Compound  Symmetry  Functional  Average distance from Ga to its 12 nearest neighbors [Å]  Average distance from In to its 12 nearest neighbors [Å]
ordered In₀.₁₂₅Ga₀.₃₇₅Al₀.₅  Pm  PBEsol  2.931  3.019